First-principles data

Ga on Si's site next to vanadium (V, which isn't a vacancy) on Si's site in 4H-SiC (P63mc) (4H polytype, charge 0, on the Si site with 4 C at 1.89 to 1.90 Å and the Si site with 4 C at 1.88 to 1.89 Å, atom: Ga with 4 C at 1.98 to 2.05 Å, part of the defect) was studied in PBEsol ΔSCF on r2SCAN geometries (remark: such values missed their lab check, which had only other elements), where its Ga 2p core-level shift with respect to Ga_Si in the -1 charge state equals 0.58 eV.

Within transition-state theory on rev-vdW-DF2//r2SCAN+rVV10, the reaction NH3(g) → NH2* + H* (dissociative adsorption) at two neighbouring top atoms (bare C and bare C) on otherwise H-covered diamond(111) (0.88 nm² cell) (remark: r2SCAN+rVV10 missed its lab check on barriers; a spin crossing wasn't calculated; a structure isn't fully relaxed; its electronic state is in doubt) is found to have a decadic logarithm of the rate per available site in 1/s, from the gas phase over the barrier, at 1 Torr and 700 °C of 2.9, a decadic logarithm of the rate per available site in 1/s, from the gas phase over the barrier, at 1 Torr and 900 °C of 3.1 and a decadic logarithm of the rate per available site in 1/s, from the gas phase over the barrier, at 1 Torr and 1100 °C of 3.3.

Within DD-PBE0 on HSE06 geometries, a nearest-neighbor Mg_Si–P_Si pair in β-silicon nitride (P6₃/m) (charge 0, spin 1/2, about C1 symmetry, nucleus: N with 3 Si at 1.74 to 1.77 Å, 2.81 Å from the atom with the most spin) is found to have a ¹⁴N isotropic hyperfine coupling constant of 7.24 MHz, a dipolar hyperfine coupling T of ¹⁴N (A∥ = A_iso + 2T) of 5.87 MHz, a CQ(¹⁴N) of -1.35 MHz and a ∫(ρ↑ − ρ↓) dV over the atom's Voronoi cell of 0.102 electrons.

Within HSE06+rVV10 on r2SCAN+rVV10 geometries, single V atom on free-standing graphene with a six-atom vacancy (one ring removed) whose 6 edge atoms are each terminated by one F (remark: the same calculation in r2SCAN+rVV10 missed its lab check) is found to have an energy at the top of the pass-through barrier, relative to the atom far from the sheet of -0.84 eV and an energy at the top of the pass-through path measured from the adatom state on the pristine monolayer of -0.08 eV.

Within r2SCAN, a Ga atom (bonded to 5 O; 3.71 Å from the defect) at an O vacancy holding two H (charge 0; as two H on metals; the missing O was bonded to 1 In and 2 Ga; nearest metals Ga at 2.0 Å, In at 2.0 Å, Ga at 2.4 Å, Ga at 3.0 Å and Ga at 3.2 Å) in amorphous In-Ga oxide (In:Ga = 1:5) (remark: not checked against measurements; a learned potential made the glass; with the core hole its sign may differ) is found to have an initial-state Ga 1s core-level shift (CLS) from the mean Ga binding energy in the defect-free film of 0.09 eV and a Ga 1s binding energy shift in the initial-state approximation, relative to the same atom without the defect of -0.15 eV.

The Sc_Zr defect in HZO (P1̄) (chemically ordered alloy) was studied in r2SCAN with HSE06 band edges + a polaron self-interaction correction (remark: less sure for a partly filled d or f shell; a charge may not be stable; the host's gap may be too narrow; this method missed its lab check), where its (0/+1) charge transition level above the VBM equals 0.81 eV, its (0/+1) charge transition level below the CBM equals 4.57 eV, its (−1/0) charge transition level above the VBM equals 0.84 eV and its (−1/0) charge transition level below the CBM equals 4.54 eV.

a polar o-phase (Pca21) Hf₀.₅Zr₀.₅O₂ (010) film with 6 layers of metal ions and vacuum on both sides (polar axis c, Hf and Zr in alternate planes, 2×1 cell, bare, doped with 2 Y for Hf and 1 O vacancy per 53 Å² cell, dopants in the second cation layer) was studied in r2SCAN+rVV10 (remark: not checked against measurements; includes a move of the O vacancy to the surface), where its mean change on doping in the bond vectors of cation layer 1, counted from the face near the dopants equals 0.61 angstrom, its mean change on doping in the bond vectors of cation layer 2, counted from the face near the dopants equals 0.73 angstrom, its mean change on doping in the bond vectors of cation layer 3, counted from the face near the dopants equals 0.50 angstrom, its mean change on doping in the bond vectors of cation layer 4, counted from the face near the dopants equals 0.23 angstrom, its mean change on doping in the bond vectors of cation layer 5, counted from the face near the dopants equals 0.07 angstrom and its mean change on doping in the bond vectors of cation layer 6, counted from the face near the dopants equals 0.02 angstrom.

the reaction BH3* → BH2* + H* on Mo(110) precovered with 4.5 N(CH3)2 per nm² (1.12 nm² cell) was studied in rev-vdW-DF2 (remark: this method missed its lab check on clean surfaces' barriers; the layer rearranges into a higher form than its reference, and a lower one may exist; any barrier to entering the layer is left out), where its TS energy vs. gas-phase reactant equals -2.14 eV.

one Se atom on a suspended h-BN monolayer with a N-centred tetravacancy (the N and its three nearest neighbours removed) was studied in r2SCAN+rVV10 (remark: barely checked against measurements; bonds of the sheet break open), where its ΔE vs a pristine-sheet adatom (deepest site) equals -5.60 eV.

an antiparallel bilayer of GaSe-type AlS on HfS2 midway between AbC AccA and AbC BaaB stacking (sites lettered from the bottom, anions in capitals, strained to a common lattice) was studied in r2SCAN+rVV10 (remark: not checked against measurements), where its energy relative to AbC AccA stacking equals 16.64 meV per unit cell, its vertical separation between the closest atomic planes of neighboring layers equals 3.245 angstrom and its out-of-plane potential difference (top minus bottom, in vacuum) equals 49.5 mV.

A Zn atom (bonded to 4 O; 3.82 Å from the defect) at interstitial H (charge +1; as a hydroxyl; nearest metals In at 2.4 Å, Zn at 2.4 Å, In at 2.7 Å, Zn at 2.7 Å and In at 2.7 Å) in amorphous indium zinc oxide with an atomic In:Zn ratio of 1:1 was studied in r2SCAN (remark: such values missed their lab check; a learned potential made the glass), where its ⁶⁷Zn quadrupole coupling constant (C_Q) equals 15.0 MHz and its EFG tensor asymmetry equals 0.34.

The Siᵢ defect in silicon (spin magnetic moments of 0 and 1 μB in charge states +2 and +1, respectively) was studied in DD-r2SCAN (remark: one charge is never the lowest (negative U)), where its (+1/+2) charge transition level above the VBM equals 0.61 eV and its (+1/+2) charge transition level below the CBM equals 0.54 eV.

Within r2SCAN, a nearest-neighbor Al_Y–Hf_Y pair in cubic yttrium(III) oxide (charge 0, C1 symmetry, local vibrational mode: the 2nd highest of 2 found about its light atoms, mainly a stretch of O-Al) (remark: its lab check passed, but had no case like this) is found to have a change in harmonic vibrational frequency on ¹⁸O labelling of one ¹⁶O lying 1.81 Å from the Al of the defect of -18.7 cm⁻¹.

A Ti atom (bonded to 5 O at 1.75 to 2.18 Å and 1 N at 2.06 Å; bonded to the added O; 1.9 Å into the amorphous Al2O3 from the electrode's outer plane) at interstitial O (1.7 Å into the amorphous Al2O3 from the electrode's outer plane) in a stack of TiN(001)/a-Al₂O₃/TiN(001) stack with 5.2 extra O atoms per nm² was studied in PBEsol ΔSCF on r2SCAN geometries (remark: atoms' shifts narrowly missed their lab check; one small model of the interface; the stack has a lower, rebuilt form; includes a wider rearrangement of the stack; atoms move off their sites; a final state screened by an electron from the metal, up to 1 eV under the poorly screened one), where its XPS binding-energy shift of Ti 2p from the same atom's defect-free value equals 0.42 eV, its Ti 2p ΔBE, initial-state part (with defect minus without, same atom) equals -0.05 eV and its Ti 2p chemical shift due to final-state effects, relative to the same atom in the defect-free system equals 0.47 eV.

Within r2SCAN, an O atom (bonded to 3 In; 2.91 Å from the defect) at an O vacancy holding one H (charge -1; as H on metal; the missing O was bonded to 3 In and 1 Zn; nearest metals In at 1.8 Å, In at 2.3 Å, Zn at 2.7 Å, In at 3.7 Å and In at 3.8 Å) in amorphous In-Zn oxide (In:Zn = 2:1) (remark: not checked against measurements; a learned potential made the glass; it may ionize in a larger cell; metals trap two of the electrons, and in HSE06 such forms are almost never as stable as charge +1; without the cell's charged background, about 0.2 eV higher per unit of positive charge; with the core hole its sign may differ) is found to have an initial-state O 1s core-level shift (CLS) from the mean O binding energy in the defect-free film of 0.19 eV and an O 1s binding energy shift in the initial-state approximation, relative to the same atom without the defect of 0.50 eV.

An O atom (bonded to 2 In and 2 Ga; 3.97 Å from the defect) at an O vacancy holding one H (charge -1; as H on metal; the missing O was bonded to 2 In and 1 Ga; nearest metals Ga at 1.9 Å, In at 2.1 Å, In at 2.3 Å, In at 3.2 Å and Ga at 3.3 Å) in amorphous In-Ga oxide (In:Ga = 2:1) was studied in LAK on r2SCAN geometries (remark: such values missed their lab check; a learned potential made the glass; metals trap two of the electrons, and in HSE06 such forms are almost never as stable as charge +1), where its ¹⁷O quadrupolar coupling constant C_Q equals -1.76 MHz.

Sn-substituted wurtzite ZnO (cation-site fraction 2.08%) with compensating cation vacancies (cation-site fraction 2.08%) (cell and ions relaxed to zero stress, one Zn₄₆SnO₄₈ SQS cell, single ferroelectric domain) was studied in r2SCAN+rVV10 (remark: not checked against measurements), where its elastic constant C11 equals 198 GPa, its elastic constant C12 equals 127 GPa, its elastic constant C13 equals 107 GPa, its elastic constant C33 equals 189 GPa and its elastic constant C44 equals 36 GPa.

A vacancy of Zr in ZrSiO4 (I41/amd) (net spin 0 μB at charge -2 and 1 μB at charge -3) was studied in HISS (remark: a lower electronic state was found; one charge is never the lowest (negative U); such values missed their lab check), where its Franck–Condon energy EFC in final charge state -2, from the ground-state geometry of initial charge state -3 equals 3.61 eV and its Franck–Condon energy EFC in final charge state -3, from the ground-state geometry of initial charge state -2 equals 5.10 eV.

Within r2SCAN, V substituting for Al at the (112) antiphase boundary in nickel monoaluminide (Pm3̄m) (displacement vector 1/2[111̄]) is found to have a vanadium Bader net charge at the nearest site to the fault plane of 0.79 e, a dNN(V), site closest to fault plane of 2.429 angstrom, a Q_Bader(V), far from the fault of 1.08 e, a distance between V and its closest neighboring atom, far from the fault of 2.448 angstrom and a relaxation volume at a bulk-like site far from the fault plane of 1.0 Å3.

An unsupported (112̄0) film with a thickness of 0.84 nm, made of Al₃Pd₂ (P3̄m1) (4 atomic layers thick, [11̄00] transport direction, T = 300 K) was studied in r2SCAN (remark: not checked against measurements), where its ballistic Landauer conductance per width equals 6.66 G₀/nm, its ballistic conductance per unit area equals 0.611 ×10¹⁵ S/m², its bulk-normalized ballistic conductance per area equals 1.12 and its conductivity relative to bulk at the same constant relaxation time equals 0.738.

Pb on Ga's site in ZnInGaO4 (R3m) (ordered model, charge +1, no free-carrier scattering, 1e20 defects/cm³) was studied in HSE06 (partly with r2SCAN force constants) + T-matrix and Boltzmann transport (remark: the same calculation in r2SCAN missed its lab check on dopants that give free carriers; the defect's scattering is probably a little low; the real, disordered material conducts heat much less well), where its 300 K lattice thermal conductivity k⊥c equals 20.8 W/m·K and its lattice contribution to the thermal conductivity in the c direction at 300 K equals 14.9 W/m·K.

Scandium-site vanadium in Al₇N₈Sc (Cm) (chemically ordered alloy) was studied in HSE06 (remark: this method missed its lab check on levels), where its ZPL energy for electron capture by the +1 charge state equals 2.76 eV, its E_rel (e⁻ capture at q = +1) equals 0.80 eV, its average phonon energy ⟨ħω⟩ for electron trapping at a defect of charge +1 equals 95 meV, its lower limit of the Huang-Rhys parameter for electron capture at q = +1 equals 8.4, its classical ΔEb for nonradiative electron capture at charge +1 equals 1.20 eV and its luminescence peak if a centre of charge +1 captures an electron radiatively equals 1.96 eV.

Hg on Ti's site in rutile TiO2 (P42/mnm) (net spin 1 μB at charge -1 and 0 μB at charge -2) was studied in HISS (remark: one charge is never the lowest (negative U); depends on the cell's size; this method missed its lab check), where its (−2/−1) charge transition level above the VBM equals 1.14 eV and its (−2/−1) charge transition level below the CBM equals 3.01 eV.

the aqueous equilibrium [Ag(C2H7NO)(H2O)]⁺ + C2H7NO ⇌ [Ag(C2H7NO)2]⁺ + H2O (ligand, in any protonation state: ethanolamine) was studied in ωB97M-V/SMD//B3LYP-D4 with 12 explicit outer waters (remark: this method missed its lab check; the method's mean absolute error on like measurements is 2.5 log units), where its log₁₀ K_bind (25 °C) equals 3.9 and its ΔrG° at 25 °C equals -22.2 kJ/mol.

gaseous W(CO)5(thf)⁺ (doublet, cation of: pentacarbonyl(tetrahydrofuran)tungsten) was studied in ωB97X-D3(BJ), where its maximum bond angle θ(C-W-O) equals 180 degrees.

Within r2SCAN, interfacial Sc in the Cu(111)/Al₂O₃(0001) coincidence interface (alpha polymorph of Al₂O₃, Al-terminated) (one solute atom per 0.72 nm², with Al₂O₃ strained -4.2% and -4.2% to fit a 13:4 surface-cell match at 13.9° rotation) (remark: this method missed its lab check; an idealized interface, with no sites tried inside the Al2O3; the cell's two interfaces act on each other across the thin layer; the fracture surfaces are metastable) is found to have a solute-induced change in the work of separation per solute atom in the Rice-Wang model, solute on the Cu side after fracture (negative = embrittling) of 1.88 eV and a change in work of separation per area for cleavage that leaves the solute on copper of 0.42 J m-2.

oxygen vacancy near the interface of germanium (110) with GeO₂ (within a-GeO₂, 0.3 Å beyond interface 1, first shell of 2 Ge) was studied in HSE06 (remark: one site in one model; one charge is only metastable; the carrier is trapped on other atoms nearby; a charge may be bound only by the small cell; this method missed its lab check), where its thermodynamic charge-state transition energy (-1/-2) from the top of the germanium valence band equals -0.41 eV, its E_CBM(Ge) − ε(-1/-2) equals 1.07 eV, its (-1/-2) charge transition level above the a-GeO₂ VBM equals 2.79 eV and its (-1/-2) charge transition level below the CBM of amorphous GeO₂ equals 2.39 eV.

Within optB88-vdW//rev-vdW-DF2, the dissociation of adsorbed WOCl₄ into adsorbed WOCl₃ and Cl on O-covered, Si-terminated tetragonal WSi₂(112) (12.1 O nm⁻²) (supercell area of 1.24 nm²) (remark: this method puts whole depositions too far uphill; the surface itself rearranges; it may split as it lands; the layer rearranges into a higher form than its reference, and a lower one may exist; an adsorbed state may be short-lived; may include a further rebuilding of the surface) is found to have a reaction energy relative to isolated adsorbed species, without coadsorbate interactions of 0.91 eV.

ZrCl4 adsorbed on GaAs(100)-(2×2), ending in As dimers with one H each (coverage 0.78 per nm², intact) was studied in r2SCAN+rVV10, where its net QTAIM charge of the adsorbate equals -0.23 e and its E_vac(after adsorption) − E_vac(before adsorption) equals 0.73 eV.

the gas-phase oxidative addition of H₂S to Mo(CO)₅ to form MoH(SH)(CO)₅ was studied in PBE0-D3(BJ)//ωB97X-D3(BJ) (remark: the same calculation in ωB97M-V missed its lab check on activation energies), where its enthalpic barrier at 298 K from infinitely separated reactants along the singlet reaction path equals -2.1 kJ/mol.

Sb_Al at the ISF on the (111) plane in aluminum antimonide (F4̄3m) (charge state 0, relative to its bulk site) was studied in HSE06 on r2SCAN geometries (VASP) (remark: not checked against measurements), where its site energy at 0.5 Å from the fault center toward the cation face (hexagonal stacking) equals -0.174 eV and its site energy at 3.1 Å from the fault center toward the anion face (hexagonal stacking) equals -0.038 eV.

AlCl₃F/D0_23-ZrAl₃(110) (Al-terminated) was studied in optB88-vdW//rev-vdW-DF2 (remark: the same calculation in rev-vdW-DF2 missed its lab check; some starts fell apart, so it may be short-lived), where its E_f (vs. Al(s), HCl(g), HF(g), H₂(g)) equals -7.29 eV.